DFT (r2SCAN) predicts that a-Se49S30Sb16Te5 has a static dielectric constant of 11.897.

DFT (r2SCAN) predicts that a-Se70Ga23Te7 has a static dielectric constant of 13.343.

DFT (r2SCAN) gives a-Nb2O5-Bi2O3-TiO2 (molar ratio 51.8:30:18.2) (remark: a learned potential made the glass) a static dielectric constant of 28.765.

DFT (r2SCAN) predicts that a-Ta2O5-Bi2O3-Al2O3-WO3 (molar ratio 45.5:23.6:12.7:18.2) (remark: a learned potential made the glass) has a static dielectric constant of 18.311.